Computed values

Crystal, Symmetry, Case, Method, Result
tetragonal Au1 Pt9 Sn2, #123, -, PET-OMat-S (machine-learned potential), second-order elastic constant C44 54.13 GPa; Poisson's ratio (Voigt–Reuss–Hill average) 0.405; longitudinal sound velocity v_l (polycrystalline) 3.684 km s⁻¹; shear sound speed (polycrystalline) 1.474 km s⁻¹; Debye temperature from elastic constants 195.2 K
RuCoSi, P4/nmm, -3% biaxial strain in the (001) plane, GGA-PBEsol, density of states N(E) averaged over approximately E_F ± 0.2 eV 1.266 states/eV per atom; spin polarization P close to the Fermi level -10.52 %; maximum site-projected spin moment 0.326 μB; energy relative to the unstrained structure 29.18 meV atom⁻¹; mean biaxial stress (tension positive) -13.15 GPa
orthorhombic Fe1 O4 Ru1, #44, -, DFT-LDA, density of states N(E) averaged over approximately E_F ± 0.4 eV 0.708 states/eV per atom; maximum site-projected spin moment 1.210 μB
monoclinic Al7 Co2 Mn2, #12, -, MACE-MPA-0 (machine-learned potential), bulk elastic modulus 117 GPa